Relaxed structures from a DFT study of the reaction O-SiH2I* + N2O → O-SiHI(OH)* + N2 (oxidant's insertion; following O-H* + SiH2I2 → O-SiH2I* + HI; the grafted Si is bonded to one O of the surface) on α-cristobalite SiO2(101) with 4.9 single silanols per nm²

They can include metastable forms, forms that only their symmetry keeps from distorting, and reference structures, such as a clean host or a free molecule. Many lattices were held, and may come from another functional. Learned potentials proposed many of the starting structures, and made any amorphous part.

A slab (17 H, 1 I, 2 N, 65 O and 33 Si atoms), relaxed in r2SCAN+rVV10 with the first 40 atoms held:
118
Lattice="12.8567 0 0 -2.0524 12.6918 0 0 0 22.5" pbc="T T F"
H 7.08 2.814 6
H 3.353 5.987 6
H -0.375 9.16 6
H 8.755 12.333 6
H 1.73 0.184 6.474
H 10.859 3.357 6.474
H 7.132 6.53 6.474
H 3.405 9.703 6.474
O 5.86 1.102 7.332
O 2.133 4.275 7.332
O 11.262 7.448 7.332
O 7.535 10.621 7.332
Si 6.589 2.542 7.355
Si 2.862 5.715 7.355
Si -0.866 8.888 7.355
Si 8.264 12.061 7.355
Si 2.254 0.294 7.843
O 9.266 0.518 7.774
Si 11.383 3.467 7.843
O 5.539 3.691 7.774
Si 7.656 6.64 7.843
O 1.812 6.864 7.774
Si 3.929 9.813 7.843
O 10.942 10.037 7.774
O 0 2.816 7.898
O 9.129 5.989 7.898
O 5.402 9.162 7.898
O 1.675 12.335 7.898
Si 5.232 0.017 8.345
O 2.383 1.84 8.29
Si 1.505 3.19 8.345
O 11.512 5.013 8.29
Si 10.634 6.363 8.345
O 7.785 8.186 8.29
Si 6.907 9.536 8.345
O 4.058 11.358 8.29
O 7.806 2.577 8.414
O 4.078 5.75 8.414
O 0.351 8.923 8.414
O 9.48 12.096 8.414
Si 9.109 1.721 8.847
Si 10.778 11.239 8.847
O 10.409 2.678 8.866
Si 5.376 4.89 8.854
O 6.679 5.846 8.867
Si 1.647 8.066 8.853
O 2.956 9.016 8.869
O -0.772 12.191 8.867
O 5.284 0.636 9.834
O 1.55 3.839 9.82
O 10.656 7.006 9.824
O 6.919 10.152 9.842
O 8.945 1.132 10.342
O 5.168 4.303 10.346
O 10.555 10.663 10.337
O 1.418 7.512 10.355
O 0.126 2.14 11.212
O 9.193 5.36 11.242
Si 4.643 0.363 11.285
Si 0.895 3.564 11.261
Si 10.004 6.762 11.278
O 5.523 8.492 11.316
Si 6.318 9.905 11.321
O 1.823 11.63 11.255
O 3.603 1.553 11.62
O -0.137 4.75 11.613
O 9.006 7.976 11.636
O 5.309 11.117 11.69
Si -1.754 10.855 11.846
Si 9.453 1.382 11.857
Si 5.67 4.481 11.876
Si 1.927 7.659 11.884
O 3.399 7.013 12.026
O -0.285 10.202 11.981
O 10.916 0.754 12.13
O 7.149 3.867 12.068
O 9.57 2.951 12.208
O -1.6 12.419 12.228
O 5.773 6.041 12.279
O 2.064 9.207 12.347
O 5.803 0.393 12.414
Si 12.474 1.101 12.353
O 2.06 3.567 12.384
Si 8.678 4.293 12.353
O 11.182 6.747 12.384
Si 4.927 7.415 12.366
O 7.493 9.928 12.425
Si 1.233 10.594 12.355
O 8.403 0.627 12.828
Si 3.368 2.688 12.751
O 4.644 3.678 12.841
Si -0.375 5.869 12.763
Si 8.832 9.094 12.805
O 10.087 10.111 12.847
Si 5.108 12.289 12.783
O 0.907 6.859 12.852
O -0.151 1.777 13.822
O 8.803 4.939 13.836
O 5.103 8.098 13.827
O 1.354 11.352 13.793
H 0.764 1.76 14.142
O 3.005 1.962 14.167
H 9.684 4.972 14.232
O -0.713 5.148 14.18
H 3.339 1.063 14.285
H -0.43 4.233 14.294
O 8.734 8.423 14.271
O 4.934 11.676 14.264
H 8.216 7.616 14.36
H 1.735 10.858 14.533
H 4.54 7.823 14.557
O 8.111 12.446 15.243
N 10.054 0.931 15.312
N 9.947 2.051 15.374
H 6.386 9.952 15.521
Si 5.309 10.943 15.65
I 3.293 9.705 16.419
H 5.544 11.945 16.706

A slab (17 H, 1 I, 2 N, 65 O and 33 Si atoms), relaxed in r2SCAN+rVV10 with the first 40 atoms held:
118
Lattice="12.8567 0 0 -2.0524 12.6918 0 0 0 22.5" pbc="T T F"
H 7.08 2.814 6
H 3.353 5.987 6
H -0.375 9.16 6
H 8.755 12.333 6
H 1.73 0.184 6.474
H 10.859 3.357 6.474
H 7.132 6.53 6.474
H 3.405 9.703 6.474
O 5.86 1.102 7.332
O 2.133 4.275 7.332
O 11.262 7.448 7.332
O 7.535 10.621 7.332
Si 6.589 2.542 7.355
Si 2.862 5.715 7.355
Si -0.866 8.888 7.355
Si 8.264 12.061 7.355
Si 2.254 0.294 7.843
O 9.266 0.518 7.774
Si 11.383 3.467 7.843
O 5.539 3.691 7.774
Si 7.656 6.64 7.843
O 1.812 6.864 7.774
Si 3.929 9.813 7.843
O 10.942 10.037 7.774
O 0 2.816 7.898
O 9.129 5.989 7.898
O 5.402 9.162 7.898
O 1.675 12.335 7.898
Si 5.232 0.017 8.345
O 2.383 1.84 8.29
Si 1.505 3.19 8.345
O 11.512 5.013 8.29
Si 10.634 6.363 8.345
O 7.785 8.186 8.29
Si 6.907 9.536 8.345
O 4.058 11.358 8.29
O 7.806 2.577 8.414
O 4.078 5.75 8.414
O 0.351 8.923 8.414
O 9.48 12.096 8.414
Si 10.778 11.238 8.85
Si 9.108 1.722 8.851
O 10.411 2.676 8.866
Si 5.377 4.891 8.855
O 6.68 5.847 8.867
Si 1.648 8.067 8.854
O 2.956 9.016 8.87
O -0.772 12.189 8.868
O 5.279 0.634 9.836
O 1.549 3.838 9.82
O 10.661 7.008 9.823
O 6.915 10.161 9.836
O 10.545 10.666 10.34
O 8.933 1.155 10.354
O 5.181 4.307 10.351
O 1.423 7.514 10.357
O 0.143 2.112 11.2
O 9.211 5.319 11.208
Si 4.634 0.36 11.286
Si 0.893 3.548 11.26
Si 9.999 6.735 11.264
O 5.529 8.484 11.301
Si 6.302 9.909 11.306
O 1.808 11.629 11.253
O 3.598 1.553 11.621
O -0.15 4.727 11.614
O 8.976 7.926 11.632
O 5.28 11.106 11.675
Si 9.438 1.369 11.878
Si 5.667 4.492 11.888
Si 1.919 7.665 11.89
Si 11.083 10.836 11.857
O -0.299 10.199 11.985
O 10.911 0.756 12.112
O 7.149 3.893 12.107
O 3.394 7.032 12.051
O 9.545 2.931 12.274
O 5.763 6.051 12.29
O -1.634 12.395 12.269
O 5.792 0.388 12.417
Si 12.466 1.096 12.354
O 2.056 3.565 12.385
Si 8.687 4.296 12.359
O 11.166 6.73 12.383
Si 4.927 7.428 12.372
O 2.046 9.212 12.36
O 7.489 9.947 12.402
Si 1.217 10.601 12.361
O 8.396 0.585 12.832
Si 3.364 2.687 12.754
O 4.638 3.68 12.841
Si -0.382 5.856 12.754
O 0.895 6.849 12.842
Si 8.794 9.062 12.777
O 10.077 10.041 12.836
Si 5.087 12.266 12.786
O -0.155 1.812 13.802
O 8.876 5.015 13.811
O 5.12 8.125 13.827
O 1.332 11.369 13.793
H 0.755 1.774 14.137
O 3.004 1.963 14.17
H 9.772 4.99 14.177
O -0.731 5.138 14.172
O 8.522 8.374 14.223
O 4.895 11.616 14.248
H 3.332 1.062 14.287
H -0.414 4.234 14.293
H 8.555 7.41 14.267
H 4.468 7.972 14.522
H 1.722 10.88 14.535
H 6.752 9.323 15.073
N 8.747 12.22 15.077
N 10.261 0.333 15.594
O 6.542 10.014 15.719
Si 5.237 10.942 15.671
I 3.201 9.636 16.323
H 5.377 11.963 16.712

A slab (17 H, 1 I, 2 N, 65 O and 33 Si atoms), relaxed in r2SCAN+rVV10 with the first 40 atoms held:
118
Lattice="12.8567 0 0 -2.0524 12.6918 0 0 0 22.5" pbc="T T F"
H 7.08 2.814 6
H 3.353 5.987 6
H -0.375 9.16 6
H 8.755 12.333 6
H 1.73 0.184 6.474
H 10.859 3.357 6.474
H 7.132 6.53 6.474
H 3.405 9.703 6.474
O 5.86 1.102 7.332
O 2.133 4.275 7.332
O 11.262 7.448 7.332
O 7.535 10.621 7.332
Si 6.589 2.542 7.355
Si 2.862 5.715 7.355
Si -0.866 8.888 7.355
Si 8.264 12.061 7.355
Si 2.254 0.294 7.843
O 9.266 0.518 7.774
Si 11.383 3.467 7.843
O 5.539 3.691 7.774
Si 7.656 6.64 7.843
O 1.812 6.864 7.774
Si 3.929 9.813 7.843
O 10.942 10.037 7.774
O 0 2.816 7.898
O 9.129 5.989 7.898
O 5.402 9.162 7.898
O 1.675 12.335 7.898
Si 5.232 0.017 8.345
O 2.383 1.84 8.29
Si 1.505 3.19 8.345
O 11.512 5.013 8.29
Si 10.634 6.363 8.345
O 7.785 8.186 8.29
Si 6.907 9.536 8.345
O 4.058 11.358 8.29
O 7.806 2.577 8.414
O 4.078 5.75 8.414
O 0.351 8.923 8.414
O 9.48 12.096 8.414
Si 10.774 11.237 8.85
Si 9.109 1.721 8.851
O 10.409 2.678 8.864
Si 5.378 4.892 8.853
O 6.68 5.848 8.865
Si 1.651 8.067 8.852
O 2.954 9.022 8.867
O -0.773 12.186 8.868
O 5.246 0.63 9.842
O 1.532 3.837 9.821
O 10.676 7.016 9.817
O 6.92 10.169 9.829
O 5.192 4.305 10.347
O 10.52 10.656 10.334
O 8.945 1.154 10.354
O 1.462 7.496 10.353
O 0.143 2.121 11.235
O 9.207 5.342 11.196
Si 9.995 6.755 11.25
Si 4.604 0.4 11.306
Si 0.882 3.562 11.267
O 5.462 8.539 11.286
Si 6.269 9.943 11.285
O 1.758 11.68 11.305
O -0.17 4.741 11.613
O 8.972 7.954 11.588
O 5.279 11.174 11.618
O 3.601 1.618 11.65
Si 9.444 1.384 11.879
Si 5.685 4.529 11.876
Si 1.936 7.683 11.89
Si 11.049 10.822 11.853
O -0.341 10.16 11.973
O 10.908 0.76 12.135
O 7.16 3.916 12.113
O 3.409 7.077 12.132
O 5.803 6.099 12.228
O 9.563 2.951 12.25
Si 8.702 4.313 12.349
O 2.027 9.238 12.324
O -1.649 12.378 12.256
O 5.774 0.417 12.427
Si 12.467 1.089 12.377
O 2.047 3.616 12.385
O 11.15 6.753 12.384
Si 4.953 7.463 12.395
O 7.446 9.951 12.394
Si 1.163 10.606 12.36
Si -0.391 5.883 12.741
O 8.381 0.629 12.831
Si 3.367 2.765 12.775
O 4.646 3.753 12.843
O 0.888 6.872 12.825
Si 8.747 9.063 12.751
O 10.031 10.045 12.843
Si 5.082 12.301 12.761
O -0.14 1.766 13.837
O 8.918 5.026 13.803
O 1.266 11.338 13.807
O 5.141 8.079 13.887
H 0.773 1.735 14.162
O 2.986 2.115 14.213
H 9.815 4.964 14.163
O -0.73 5.199 14.181
H 6.054 8.168 14.197
O 8.401 8.318 14.156
O 4.96 11.58 14.197
H 8.698 7.403 14.253
H -0.331 4.341 14.369
H 3.578 1.463 14.615
H 1.009 10.818 14.577
O 0.495 8.797 15.262
H 3.227 10.032 15.282
N 1.278 7.946 15.531
Si 4.242 11.066 15.545
N 2.017 7.137 15.786
H 5.266 10.604 16.496
I 5.139 0.264 16.63

A slab (17 H, 1 I, 2 N, 65 O and 33 Si atoms), relaxed in r2SCAN+rVV10 with the first 40 atoms held:
118
Lattice="12.8567 0 0 -2.0524 12.6918 0 0 0 22.5" pbc="T T F"
H 7.08 2.814 6
H 3.353 5.987 6
H -0.375 9.16 6
H 8.755 12.333 6
H 1.73 0.184 6.474
H 10.859 3.357 6.474
H 7.132 6.53 6.474
H 3.405 9.703 6.474
O 5.86 1.102 7.332
O 2.133 4.275 7.332
O 11.262 7.448 7.332
O 7.535 10.621 7.332
Si 6.589 2.542 7.355
Si 2.862 5.715 7.355
Si -0.866 8.888 7.355
Si 8.264 12.061 7.355
Si 2.254 0.294 7.843
O 9.266 0.518 7.774
Si 11.383 3.467 7.843
O 5.539 3.691 7.774
Si 7.656 6.64 7.843
O 1.812 6.864 7.774
Si 3.929 9.813 7.843
O 10.942 10.037 7.774
O 0 2.816 7.898
O 9.129 5.989 7.898
O 5.402 9.162 7.898
O 1.675 12.335 7.898
Si 5.232 0.017 8.345
O 2.383 1.84 8.29
Si 1.505 3.19 8.345
O 11.512 5.013 8.29
Si 10.634 6.363 8.345
O 7.785 8.186 8.29
Si 6.907 9.536 8.345
O 4.058 11.358 8.29
O 7.806 2.577 8.414
O 4.078 5.75 8.414
O 0.351 8.923 8.414
O 9.48 12.096 8.414
Si 10.774 11.236 8.849
Si 9.109 1.721 8.851
O 10.409 2.678 8.865
Si 5.378 4.892 8.852
O 6.68 5.848 8.866
Si 1.651 8.066 8.853
O 2.954 9.022 8.867
O -0.773 12.186 8.869
O 5.252 0.634 9.84
O 1.526 3.831 9.826
O 10.674 7.018 9.816
O 6.92 10.173 9.827
O 5.19 4.304 10.346
O 10.513 10.651 10.331
O 8.945 1.153 10.354
O 1.467 7.498 10.357
O 9.214 5.338 11.197
Si 9.995 6.756 11.249
Si 4.603 0.398 11.298
O 0.135 2.125 11.252
Si 0.882 3.562 11.276
O 5.467 8.536 11.28
Si 6.268 9.944 11.282
O 1.751 11.681 11.28
O 3.6 1.617 11.642
O -0.159 4.749 11.63
O 8.966 7.95 11.587
O 5.272 11.169 11.618
Si 11.044 10.817 11.849
Si 9.439 1.379 11.881
Si 5.685 4.526 11.874
Si 1.941 7.693 11.893
O -0.345 10.155 11.961
O 10.902 0.754 12.14
O 7.161 3.915 12.106
O 3.413 7.089 12.145
O 5.801 6.096 12.226
O -1.653 12.373 12.25
O 9.56 2.947 12.253
Si 8.703 4.31 12.348
O 2.029 9.252 12.317
Si 1.156 10.614 12.342
O 5.763 0.405 12.429
Si 12.462 1.082 12.384
O 2.05 3.61 12.394
O 11.153 6.762 12.381
Si 4.961 7.465 12.395
O 7.446 9.956 12.389
Si -0.387 5.899 12.747
Si 8.742 9.06 12.748
O 8.371 0.626 12.829
Si 3.372 2.757 12.774
O 4.649 3.748 12.842
O 0.892 6.887 12.832
O 10.03 10.037 12.842
Si 5.075 12.295 12.764
O 8.914 5.026 13.801
O 1.251 11.368 13.778
O -0.146 1.739 13.853
O 5.169 8.083 13.883
H 0.768 1.711 14.174
O 3.004 2.095 14.212
H 9.809 4.964 14.164
O -0.74 5.235 14.194
H 8.671 7.399 14.248
H 6.086 8.162 14.186
O 8.382 8.316 14.151
O 4.956 11.578 14.201
H -0.292 4.416 14.432
H 3.573 1.404 14.578
H 0.982 10.866 14.556
H 3.224 9.903 15.092
O 0.358 8.893 15.236
Si 4.215 10.921 15.475
N 1.069 8.015 15.598
N 1.738 7.178 15.943
H 5.229 10.4 16.407
I 2.979 12.68 16.685

A slab (17 H, 1 I, 2 N, 65 O and 33 Si atoms), relaxed in r2SCAN+rVV10 with the first 40 atoms held:
118
Lattice="12.8567 0 0 -2.0524 12.6918 0 0 0 22.5" pbc="T T F"
H 7.08 2.814 6
H 3.353 5.987 6
H -0.375 9.16 6
H 8.755 12.333 6
H 1.73 0.184 6.474
H 10.859 3.357 6.474
H 7.132 6.53 6.474
H 3.405 9.703 6.474
O 5.86 1.102 7.332
O 2.133 4.275 7.332
O 11.262 7.448 7.332
O 7.535 10.621 7.332
Si 6.589 2.542 7.355
Si 2.862 5.715 7.355
Si -0.866 8.888 7.355
Si 8.264 12.061 7.355
Si 2.254 0.294 7.843
O 9.266 0.518 7.774
Si 11.383 3.467 7.843
O 5.539 3.691 7.774
Si 7.656 6.64 7.843
O 1.812 6.864 7.774
Si 3.929 9.813 7.843
O 10.942 10.037 7.774
O 0 2.816 7.898
O 9.129 5.989 7.898
O 5.402 9.162 7.898
O 1.675 12.335 7.898
Si 5.232 0.017 8.345
O 2.383 1.84 8.29
Si 1.505 3.19 8.345
O 11.512 5.013 8.29
Si 10.634 6.363 8.345
O 7.785 8.186 8.29
Si 6.907 9.536 8.345
O 4.058 11.358 8.29
O 7.806 2.577 8.414
O 4.078 5.75 8.414
O 0.351 8.923 8.414
O 9.48 12.096 8.414
Si 9.109 1.722 8.847
Si 10.778 11.238 8.849
O 10.409 2.678 8.865
Si 5.376 4.891 8.854
O 6.679 5.846 8.867
Si 1.647 8.066 8.852
O 2.956 9.015 8.869
O -0.772 12.191 8.867
O 5.282 0.635 9.835
O 1.553 3.839 9.819
O 10.663 7.007 9.823
O 6.919 10.147 9.844
O 8.946 1.141 10.346
O 5.166 4.31 10.349
O 10.555 10.665 10.339
O 1.41 7.509 10.351
O 0.139 2.125 11.205
O 9.198 5.348 11.222
Si 4.643 0.354 11.285
Si 0.899 3.555 11.259
Si 10.008 6.751 11.272
O 5.526 8.484 11.318
Si 6.321 9.898 11.323
O 1.825 11.619 11.254
O 3.598 1.54 11.62
O -0.142 4.733 11.611
O 9.005 7.959 11.634
O 5.313 11.111 11.692
Si 9.454 1.384 11.862
Si 5.666 4.482 11.88
Si 1.924 7.65 11.878
Si 11.101 10.849 11.851
O 3.397 7.004 12.007
O -0.287 10.199 11.983
O 10.918 0.76 12.131
O 7.149 3.875 12.064
O 9.565 2.951 12.23
O -1.603 12.412 12.241
Si 8.679 4.298 12.346
O 5.763 6.038 12.303
O 2.06 9.196 12.348
O 5.805 0.386 12.412
Si 12.478 1.098 12.352
O 2.064 3.561 12.382
O 11.18 6.73 12.384
Si 4.918 7.414 12.368
O 7.497 9.92 12.427
Si 1.234 10.586 12.356
O 8.406 0.623 12.829
Si 3.368 2.677 12.751
O 4.647 3.664 12.839
Si -0.374 5.854 12.76
O 0.907 6.843 12.844
Si 8.831 9.076 12.803
O 10.082 10.099 12.845
Si 5.111 12.285 12.784
O -0.145 1.786 13.816
O 8.813 4.978 13.818
O 5.063 8.119 13.822
O 1.361 11.343 13.794
H 0.769 1.759 14.14
O 3.003 1.955 14.167
H 9.683 4.939 14.237
O -0.704 5.13 14.178
H 3.339 1.057 14.289
H -0.427 4.211 14.279
H 8.387 7.489 14.306
O 8.717 8.392 14.262
O 4.937 11.675 14.266
H 1.745 10.852 14.534
H 4.528 7.815 14.561
O 8.206 12.52 15.239
N 10.114 1.001 15.3
N 9.976 2.119 15.355
H 6.401 9.947 15.502
Si 5.333 10.945 15.648
I 3.32 9.735 16.463
H 5.601 11.953 16.69

A slab (17 H, 1 I, 2 N, 65 O and 33 Si atoms), relaxed in r2SCAN+rVV10 with the first 40 atoms held:
118
Lattice="12.8567 0 0 -2.0524 12.6918 0 0 0 22.5" pbc="T T F"
H 7.08 2.814 6
H 3.353 5.987 6
H -0.375 9.16 6
H 8.755 12.333 6
H 1.73 0.184 6.474
H 10.859 3.357 6.474
H 7.132 6.53 6.474
H 3.405 9.703 6.474
O 5.86 1.102 7.332
O 2.133 4.275 7.332
O 11.262 7.448 7.332
O 7.535 10.621 7.332
Si 6.589 2.542 7.355
Si 2.862 5.715 7.355
Si -0.866 8.888 7.355
Si 8.264 12.061 7.355
Si 2.254 0.294 7.843
O 9.266 0.518 7.774
Si 11.383 3.467 7.843
O 5.539 3.691 7.774
Si 7.656 6.64 7.843
O 1.812 6.864 7.774
Si 3.929 9.813 7.843
O 10.942 10.037 7.774
O 0 2.816 7.898
O 9.129 5.989 7.898
O 5.402 9.162 7.898
O 1.675 12.335 7.898
Si 5.232 0.017 8.345
O 2.383 1.84 8.29
Si 1.505 3.19 8.345
O 11.512 5.013 8.29
Si 10.634 6.363 8.345
O 7.785 8.186 8.29
Si 6.907 9.536 8.345
O 4.058 11.358 8.29
O 7.806 2.577 8.414
O 4.078 5.75 8.414
O 0.351 8.923 8.414
O 9.48 12.096 8.414
Si 9.109 1.72 8.849
Si 10.775 11.238 8.848
O 10.409 2.678 8.865
Si 5.378 4.891 8.853
O 6.679 5.849 8.865
Si 1.652 8.066 8.857
O 2.954 9.023 8.867
O -0.773 12.187 8.869
O 5.254 0.644 9.836
O 1.546 3.837 9.82
O 10.651 7.011 9.824
O 6.915 10.177 9.823
O 8.946 1.132 10.344
O 5.193 4.298 10.345
O 10.524 10.661 10.336
O 1.472 7.505 10.365
O 0.114 2.148 11.224
O 9.18 5.371 11.243
Si 4.601 0.411 11.292
Si 0.879 3.575 11.258
Si 9.984 6.774 11.271
O 5.464 8.548 11.29
Si 6.258 9.958 11.276
O 1.752 11.691 11.265
O 3.594 1.626 11.635
O -0.154 4.775 11.583
O 8.988 7.993 11.627
O 5.26 11.184 11.604
Si 11.056 10.851 11.849
Si 9.436 1.379 11.868
Si 5.681 4.526 11.874
Si 1.939 7.704 11.907
O -0.342 10.179 11.992
O 10.901 0.757 12.14
O 7.149 3.905 12.123
O 9.56 2.951 12.202
O 5.796 6.098 12.213
O 3.411 7.103 12.165
O -1.639 12.41 12.238
O 2.028 9.266 12.318
Si 1.17 10.634 12.342
O 5.76 0.421 12.425
Si 12.457 1.109 12.367
O 2.031 3.61 12.392
Si 8.691 4.303 12.368
O 11.156 6.765 12.39
Si 4.965 7.469 12.402
O 7.441 9.993 12.377
Si -0.383 5.892 12.732
O 8.369 0.634 12.823
Si 3.36 2.764 12.768
O 4.631 3.759 12.84
O 0.879 6.902 12.839
Si 8.742 9.124 12.763
Si 5.069 12.306 12.756
O 10.041 10.09 12.858
O -0.144 1.786 13.828
O 8.905 4.937 13.849
O 1.285 11.411 13.765
O 5.195 8.076 13.891
H 0.772 1.757 14.146
O 2.988 2.097 14.204
H 9.814 4.945 14.179
O -0.712 5.167 14.155
H 6.115 8.13 14.19
O 8.346 8.459 14.192
O 4.952 11.583 14.19
H -0.348 4.285 14.296
H 3.562 1.412 14.572
H 8.939 7.805 14.576
H 1.027 10.937 14.561
H 3.215 9.909 15.085
N -0.73 8.462 15.321
O 0.31 9.023 15.292
N 11.141 7.919 15.362
Si 4.211 10.923 15.462
H 5.224 10.406 16.397
I 5.042 0.002 16.679

A slab (17 H, 1 I, 64 O and 33 Si atoms), relaxed in r2SCAN+rVV10 with the first 40 atoms held:
115
Lattice="12.8567 0 0 -2.0524 12.6918 0 0 0 22.5" pbc="T T F"
H 7.08 2.814 6
H 3.353 5.987 6
H -0.375 9.16 6
H 8.755 12.333 6
H 1.73 0.184 6.474
H 10.859 3.357 6.474
H 7.132 6.53 6.474
H 3.405 9.703 6.474
O 5.86 1.102 7.332
O 2.133 4.275 7.332
O 11.262 7.448 7.332
O 7.535 10.621 7.332
Si 6.589 2.542 7.355
Si 2.862 5.715 7.355
Si -0.866 8.888 7.355
Si 8.264 12.061 7.355
Si 2.254 0.294 7.843
O 9.266 0.518 7.774
Si 11.383 3.467 7.843
O 5.539 3.691 7.774
Si 7.656 6.64 7.843
O 1.812 6.864 7.774
Si 3.929 9.813 7.843
O 10.942 10.037 7.774
O 0 2.816 7.898
O 9.129 5.989 7.898
O 5.402 9.162 7.898
O 1.675 12.335 7.898
Si 5.232 0.017 8.345
O 2.383 1.84 8.29
Si 1.505 3.19 8.345
O 11.512 5.013 8.29
Si 10.634 6.363 8.345
O 7.785 8.186 8.29
Si 6.907 9.536 8.345
O 4.058 11.358 8.29
O 7.806 2.577 8.414
O 4.078 5.75 8.414
O 0.351 8.923 8.414
O 9.48 12.096 8.414
Si 10.774 11.237 8.849
Si 9.109 1.721 8.851
O 10.409 2.678 8.864
Si 5.379 4.892 8.852
O 6.68 5.849 8.865
Si 1.651 8.066 8.856
O 2.954 9.022 8.867
O -0.773 12.186 8.869
O 5.248 0.631 9.842
O 1.537 3.834 9.822
O 10.674 7.018 9.817
O 6.922 10.171 9.827
O 5.192 4.304 10.346
O 10.514 10.658 10.333
O 8.941 1.153 10.353
O 1.465 7.5 10.361
O 0.133 2.127 11.234
O 9.205 5.344 11.197
Si 9.994 6.758 11.25
Si 4.6 0.399 11.302
Si 0.881 3.565 11.266
O 5.456 8.541 11.276
Si 6.264 9.945 11.28
O 1.745 11.682 11.287
O 3.599 1.619 11.645
O -0.163 4.752 11.602
O 8.971 7.957 11.588
O 5.273 11.176 11.609
Si 9.435 1.385 11.879
Si 5.683 4.532 11.875
Si 1.929 7.688 11.904
Si 11.037 10.828 11.853
O -0.354 10.164 11.976
O 10.899 0.761 12.137
O 7.157 3.922 12.118
O 3.406 7.092 12.15
O 9.557 2.952 12.249
O 5.796 6.102 12.224
O 2.013 9.248 12.326
Si 1.151 10.614 12.347
O -1.657 12.384 12.256
O 5.761 0.403 12.432
Si 12.458 1.094 12.375
O 2.041 3.61 12.39
Si 8.701 4.316 12.351
O 11.15 6.758 12.382
Si 4.954 7.47 12.393
O 7.437 9.952 12.392
Si -0.393 5.883 12.741
Si 8.739 9.065 12.749
O 8.369 0.631 12.829
Si 3.367 2.763 12.773
O 4.642 3.756 12.841
O 0.882 6.874 12.835
O 10.02 10.051 12.845
Si 5.076 12.296 12.761
O -0.15 1.774 13.835
O 8.923 5.029 13.803
O 1.254 11.374 13.782
O 5.17 8.091 13.88
H 0.762 1.742 14.162
O 2.998 2.109 14.214
H 9.824 4.972 14.155
O -0.757 5.168 14.16
H 6.089 8.165 14.178
O 8.39 8.32 14.154
O 4.967 11.571 14.195
H -0.37 4.302 14.333
H 8.691 7.408 14.257
H 3.59 1.454 14.607
H 1.011 10.91 14.587
H 3.208 9.916 15.083
Si 4.212 10.921 15.465
H 5.215 10.39 16.403
I 5.058 0.015 16.672

A slab (17 H, 1 I, 64 O and 33 Si atoms), relaxed in r2SCAN+rVV10 with the first 40 atoms held:
115
Lattice="12.8567 0 0 -2.0524 12.6918 0 0 0 22.5" pbc="T T F"
H 7.08 2.814 6
H 3.353 5.987 6
H -0.375 9.16 6
H 8.755 12.333 6
H 1.73 0.184 6.474
H 10.859 3.357 6.474
H 7.132 6.53 6.474
H 3.405 9.703 6.474
O 5.86 1.102 7.332
O 2.133 4.275 7.332
O 11.262 7.448 7.332
O 7.535 10.621 7.332
Si 6.589 2.542 7.355
Si 2.862 5.715 7.355
Si -0.866 8.888 7.355
Si 8.264 12.061 7.355
Si 2.254 0.294 7.843
O 9.266 0.518 7.774
Si 11.383 3.467 7.843
O 5.539 3.691 7.774
Si 7.656 6.64 7.843
O 1.812 6.864 7.774
Si 3.929 9.813 7.843
O 10.942 10.037 7.774
O 0 2.816 7.898
O 9.129 5.989 7.898
O 5.402 9.162 7.898
O 1.675 12.335 7.898
Si 5.232 0.017 8.345
O 2.383 1.84 8.29
Si 1.505 3.19 8.345
O 11.512 5.013 8.29
Si 10.634 6.363 8.345
O 7.785 8.186 8.29
Si 6.907 9.536 8.345
O 4.058 11.358 8.29
O 7.806 2.577 8.414
O 4.078 5.75 8.414
O 0.351 8.923 8.414
O 9.48 12.096 8.414
Si 10.774 11.237 8.848
Si 9.109 1.721 8.851
O 10.409 2.678 8.865
Si 5.379 4.892 8.852
O 6.68 5.849 8.865
Si 1.651 8.066 8.856
O 2.954 9.022 8.867
O -0.773 12.186 8.869
O 5.249 0.633 9.841
O 1.536 3.834 9.822
O 10.672 7.018 9.817
O 6.919 10.171 9.828
O 5.194 4.302 10.346
O 10.516 10.657 10.333
O 8.943 1.15 10.352
O 1.465 7.5 10.361
O 0.126 2.134 11.237
O 9.196 5.352 11.2
Si 4.599 0.404 11.3
Si 0.877 3.57 11.266
Si 9.99 6.763 11.25
O 5.454 8.547 11.285
Si 6.263 9.949 11.282
O 1.746 11.686 11.287
O 3.597 1.623 11.642
O -0.163 4.76 11.602
O 8.972 7.967 11.587
O 5.274 11.183 11.612
Si 9.436 1.388 11.878
Si 5.682 4.532 11.875
Si 1.929 7.69 11.903
Si 11.039 10.832 11.851
O -0.352 10.167 11.98
O 10.898 0.763 12.142
O 7.155 3.922 12.124
O 9.558 2.957 12.238
O 5.795 6.104 12.219
O 3.404 7.091 12.152
O -1.656 12.389 12.249
O 2.017 9.251 12.321
Si 1.155 10.616 12.346
O 5.76 0.412 12.43
Si 12.457 1.097 12.377
O 2.038 3.612 12.391
Si 8.699 4.318 12.352
O 11.146 6.761 12.384
Si 4.952 7.47 12.397
O 7.438 9.96 12.392
Si -0.395 5.89 12.742
Si 8.739 9.073 12.749
O 8.367 0.64 12.828
Si 3.364 2.765 12.772
O 4.639 3.758 12.84
O 0.878 6.882 12.836
O 10.022 10.058 12.846
Si 5.074 12.304 12.761
O -0.147 1.768 13.84
O 8.925 5.022 13.807
O 1.262 11.373 13.782
O 5.167 8.082 13.887
H 0.768 1.739 14.161
O 2.994 2.107 14.211
H 9.83 4.97 14.152
O -0.759 5.177 14.162
H 6.085 8.163 14.184
O 8.388 8.331 14.155
O 4.961 11.583 14.196
H -0.357 4.32 14.347
H 8.701 7.424 14.267
H 3.582 1.443 14.596
H 1.009 10.908 14.583
H 3.223 9.949 15.151
Si 4.22 10.975 15.494
H 5.233 10.483 16.443
I 5.056 0.094 16.651
